Calculated properties

amorphous InGaZnO4 of low density (4.75 g/cm³), O atom (bonded to 3 In and 1 Ga; 3.19 Å from the defect) at interstitial H (charge -1; as H on metal; nearest metals Ga at 1.7 Å, In at 2.0 Å, In at 2.4 Å, In at 3.2 Å and Ga at 3.4 Å) by LAK on r2SCAN geometries (remark: such values missed their lab check; a learned potential made the glass; usually not the lowest form at this charge) -> NQCC C_Q for ¹⁷O -2.63 MHz
amorphous 3:1:2 indium-gallium-zinc oxide, O atom (bonded to 1 In, 1 Ga and 1 Zn; 3.96 Å from the defect) at interstitial H (charge +1; as a hydroxyl; nearest metals Ga at 2.7 Å, In at 2.8 Å, In at 2.8 Å, In at 2.8 Å and Zn at 2.9 Å) by HSE06 on r2SCAN geometries (remark: such values missed their lab check; a learned potential made the glass; includes a lasting rearrangement of the glass) -> NQCC C_Q for ¹⁷O 2.76 MHz